First-principles data

Compound & Symmetry & Functional & Result \\
\hline
W4CoGaS8 & F-43m, no. 216 & PBEsol & formation enthalpy -0.64 eV/atom \\
In4Al3NAs6 & R3m, no. 160 & PET-OMat-S (machine-learned potential) & average volume per atom 24.9 Å^3/atom \\